r²SCAN on HSE06 geometries predicts that the Mg_B–O_N center in h-BN (at the measured lattice, charge -1, spin 1/2, about Cs symmetry, nucleus: N with 3 B at 1.44 to 1.51 Å and 1 Mg at 2.29 Å, 1.51 Å from the atom with the most spin) (remark: the sign means little, as η is near 1) has a ¹⁴N nuclear quadrupole coupling constant of -0.57 MHz.
r²SCAN on HSE06 geometries gives Al on Si's site next to B on Si's site in Si2N2O in Cmc21 (charge +1, spin 3/2, about C1 symmetry, nucleus: N with 1 B at 1.59 Å, 1 Si at 1.78 Å and 1 Al at 1.89 Å, with the most spin) a ¹⁴N nuclear quadrupole coupling constant of 4.32 MHz and a spin-up minus spin-down electron count in the atom's Voronoi cell of 0.790 electrons.
r²SCAN on HSE06 geometries predicts that the Ga_Al–N_i center in AlN (aluminum nitride) (charge +2, spin 1/2, about C1 symmetry, nucleus: N with 1 N at 1.18 Å and 2 Al at 1.95 to 2.00 Å, part of the defect, 1.18 Å from the atom with the most spin) has a ¹⁴N nuclear quadrupole coupling constant of 4.22 MHz and a spin-up minus spin-down electron count in the atom's Voronoi cell of 0.257 electrons.
r²SCAN on HSE06 geometries predicts that the Cd_Ga–Fe_Ga center in GaN (gallium nitride) (charge -1, spin 5/2, about Cs symmetry, nucleus: N with 1 Fe at 1.90 Å, 2 Ga at 1.90 Å and 1 Cd at 2.19 Å, 1.9 Å from the atom with the most spin) has a ¹⁴N nuclear quadrupole coupling constant of 0.66 MHz and a spin-up minus spin-down electron count in the atom's Voronoi cell of 0.245 electrons.
r²SCAN on HSE06 geometries gives the Mg_Si–Si_N center in beta-N4Si3 in P63/m (charge 0, spin 1/2, on the N site with 3 Si at a mean 1.73 Å, about Cs symmetry, nucleus: N with 3 Si at 1.75 to 1.87 Å and 1 Mg at 2.18 Å, 3.17 Å from the atom with the most spin) a ¹⁴N nuclear quadrupole coupling constant of -1.35 MHz and a spin-up minus spin-down electron count in the atom's Voronoi cell of 0.015 electrons.
r²SCAN on HSE06 geometries gives the Ti_Si–N_i center in 4H-CSi (4H polytype, charge +2, spin 1/2, on the quasi-cubic site of Si, about Cs symmetry, nucleus: N with 1 C at 1.26 Å, 1 Si at 1.83 Å and 1 Ti at 2.15 Å, part of the defect and with the most spin) a ¹⁴N nuclear quadrupole coupling constant of 2.22 MHz and a spin-up minus spin-down electron count in the atom's Voronoi cell of 0.495 electrons.
PBEsol on HSE06 geometries predicts that the Mg_Ti–N_O center in anatase O2Ti in I41/amd (charge 0, spin 1/2, about Cs symmetry, nucleus: N with 1 O at 1.36 Å and 2 Ti at 1.95 to 2.02 Å, part of the defect and with the most spin) (remark: the sign means little, as η is near 1) has a ¹⁴N nuclear quadrupole coupling constant of -4.65 MHz.
r²SCAN on HSE06 geometries gives Li on Mg's site next to N on O's site in MgO in Fm-3m (charge 0, spin 1, about C2v symmetry, nucleus: N with 5 Mg at 2.19 to 2.25 Å and 1 Li at 2.28 Å, part of the defect and with the most spin) a ¹⁴N nuclear quadrupole coupling constant of -7.01 MHz and a spin-up minus spin-down electron count in the atom's Voronoi cell of 1.501 electrons.
HSE06 hybrid DFT predicts that the N_O–Si_Hf center in hafnon (HfO4Si) (charge -2, spin 1/2, about C1 symmetry, nucleus: N with 2 Si at 1.65 to 1.68 Å and 1 Hf at 2.15 Å, part of the defect, 1.68 Å from the atom with the most spin) (remark: the sign means little, as η is near 1) has a ¹⁴N nuclear quadrupole coupling constant of -1.06 MHz and an EFG asymmetry parameter η of 0.99.
r²SCAN on HSE06 geometries predicts that the N_O–Y_Ge center in α-quartz GeO2 in P3121 (charge +1, spin 1/2, about C1 symmetry, nucleus: N with 1 O at 1.33 Å, 1 Ge at 1.89 Å and 1 Y at 2.37 Å, part of the defect and with the most spin) (remark: a lower, rearranged state exists; the sign means little, as η is near 1) has a ¹⁴N nuclear quadrupole coupling constant of -4.46 MHz.